Task: estimate the SCC-DFTB (tight binding) result for a (111) slab of 3C-Ag (11.7 Å thick layer).
Answer: specific surface energy 1.1 J/m^2
Measurements on Ag (Fm-3m) find a mean surface energy of 1.14 J/m² (crystal-vapor).

Task: estimate the PBE result for a (001) slab of PtSn4 intermetallic (Ccce) (9.6 Å thick layer) (remark: doubtful: it includes the strain energy of another functional's geometry).
Answer: specific surface energy 0.6 J/m^2

Task: estimate the PBE+D4 result for a (11-20) slab of calcium cadmium fluoride (CaCdF4) (R-3m) (3.8 Å thick layer).
Answer: specific surface energy 0.6 J/m^2

Task: estimate the RPBE result for a (001) slab of CoCu5 intermetallic (P2/m) (12.4 Å thick layer) (remark: doubtful: it includes the strain energy of another functional's geometry).
Answer: specific surface energy 1.5 J/m^2

Task: estimate the LDA result for a (100) slab of tetragonal HfO2 (8.8 Å thick layer).
Answer: specific surface energy 1.9 J/m^2

Task: estimate the EAM (force field) result for a (10-10) slab of L11 CoPt (R-3m) (6.2 Å thick layer).
Answer: specific surface energy 2.6 J/m^2

Task: estimate the PBEsol+D3 result for the (110) surface of AlSb (F-43m) (13.1 Å film).
Answer: specific surface energy 0.8 J/m^2

Q: What does revPBE+D3(BJ) give for a (11-20) slab of Ge3C (P3m1) (7.2 Å thick layer) (remark: doubtful: it includes the strain energy of another functional's geometry)?
A: The specific surface energy is 0.8 J/m^2.

Task: estimate the PET-OMAD-S (machine-learned potential) result for a (001) slab of titanium niobium nitride (Ti2NbN3) (I4/mmm) (6.4 Å thick layer).
Answer: specific surface energy 1.3 J/m^2

Task: estimate the rigid-ion Morse (force field) result for the (001) surface of alpha-PbO2-type GeO2 (Pbcn) (7.2 Å film).
Answer: specific surface energy 2.0 J/m^2

Task: estimate the MACE-MPA-0+D3(BJ) (machine-learned potential) result for a (001) slab of rock-salt AlN (10.1 Å thick layer).
Answer: specific surface energy 1.9 J/m^2

Q: What does MACE-MPA-0 (machine-learned potential) give for a (010) slab of CoNiAl5 intermetallic (Cm) (4.2 Å thick layer)?
A: The specific surface energy is 1.3 J/m^2.

Task: estimate the BLYP+D3(BJ) result for a (001) slab of cubic SrSi2 (6.5 Å thick layer) (remark: doubtful: it includes the strain energy of another functional's geometry).
Answer: specific surface energy 1.2 J/m^2

Task: estimate the SevenNet-0 (machine-learned potential) result for a (100) slab of Ti3TaNi2Al6 intermetallic (P2/m) (6.7 Å thick layer).
Answer: specific surface energy 1.4 J/m^2

Q: What does PBEsol give for a (10-11) slab of platinum telluride (PtTe) (R-3m) (6.8 Å thick layer)?
A: The specific surface energy is 0.7 J/m^2.

Task: estimate the PBE result for the (11-20) surface of ZrWN2 (P-6m2) (3.6 Å film) (remark: doubtful: it includes the strain energy of another functional's geometry).
Answer: specific surface energy 1.4 J/m^2

Task: estimate the LDA result for a (010) slab of WMo intermetallic (Cmmm) (13.4 Å thick layer) (remark: doubtful: it includes the strain energy of another functional's geometry).
Answer: specific surface energy 3.4 J/m^2

Task: estimate the PET-MAD-S 1.6 (machine-learned potential) result for a (010) slab of gallium aluminum arsenide (Ga3AlAs4) (Cm) (4.1 Å thick layer).
Answer: specific surface energy 0.6 J/m^2

Task: estimate the rigid-ion Morse (force field) result for a (100) slab of orthorhombic CaTiO3 (8.2 Å thick layer).
Answer: specific surface energy 1.7 J/m^2

Q: What does r2SCAN give for a (110) slab of Si2CGe (I-42d) (8.8 Å thick layer)?
A: The specific surface energy is 1.7 J/m^2.

Q: What does LDA give for a (100) slab of TiO2-B (5.8 Å thick layer)?
A: The specific surface energy is 0.6 J/m^2.
When TiO2 (rutile, P42/mnm) is measured, the mean surface energy is 2.2 J/m² (surface enthalpy).

Task: estimate the PBE+D3 result for a (100) slab of indium aluminum antimonide (In2AlSb3) (I-4m2) (6.8 Å thick layer) (remark: doubtful: it includes the strain energy of another functional's geometry).
Answer: specific surface energy 0.6 J/m^2

Task: estimate the PBEsol result for a (110) slab of CaHF (F-43m) (9.5 Å thick layer).
Answer: specific surface energy 0.6 J/m^2

Task: estimate the vdW-DF-cx result for a (010) slab of indium gallium aluminum phosphide (InGaAl2P4) (Cm) (9.8 Å thick layer) (remark: doubtful: it includes the strain energy of another functional's geometry).
Answer: specific surface energy 1.0 J/m^2